First-principles data

Formula, System, Theory, Remark, "Solute binding energy relative to a substitutional site in bulk IrAl, negative if bound [eV]"
substitutional Cu on the Ir site at the Σ3 (112)[11̄0] symmetric tilt grain boundary of CsCl-type IrAl, "substituting for Ir 1.4 Å from the boundary plane, one solute atom per 0.88 nm²", r2SCAN meta-GGA, not checked against measurements, -0.54